DFT results

When YPd$_{2}$Al (R-3m, #166) is calculated with MS-B86bl (remark: doubtful: it includes the strain energy of another functional's geometry), the E$_{f}$ is -0.95 eV/atom.
We ran PBEsol on FeIr$_{4}$Ge$_{3}$ (P4/mmm, #123) and found that its E$_{f}$ is 0.01 eV/atom.
When Ba$_{2}$ScAsO$_{6}$ (Fm-3m, #225) is calculated with PBEsol, the E$_{f}$ is -2.67 eV/atom.
When RbKF$_{2}$ (Fm-3m, #225) is calculated with r2SCAN, the E$_{f}$ is -2.83 eV/atom.
We ran r2SCAN+rVV10 on BiIn2ScTe6 (Cm) (remark: doubtful: it includes the strain energy of another functional's geometry) and found that its E$_{f}$ is -0.58 eV/atom.
We ran LDA on Cd2HfSnO6 (R3) and found that its E$_{f}$ is -2.41 eV/atom.
We ran HSE06 on Ga$_{2}$AlBAs$_{4}$ (P-42m, #111) and found that its E$_{f}$ is -0.30 eV/atom.
We ran r2SCAN on SrMg$_{2}$InGe (I4mm, #107) and found that its E$_{f}$ is -0.47 eV/atom.
When Rb$_{2}$PdF$_{3}$Br (Amm2, #38) is calculated with OFR2, the E$_{f}$ is -1.98 eV/atom.
When CuHf$_{3}$N$_{4}$ (Pm-3m, #221) is calculated with r2SCAN, the E$_{f}$ is -1.43 eV/atom.
We ran SevenNet-l3i5 (machine-learned potential) on Y$_{4}$ZrNbZn$_{6}$ (C2/m, #12) and found that its E$_{f}$ is -0.26 eV/atom.
When BaCu$_{2}$HfSe$_{4}$ (I222, #23) is calculated with BLYP (remark: doubtful: it includes the strain energy of another functional's geometry), the E$_{f}$ is -1.09 eV/atom.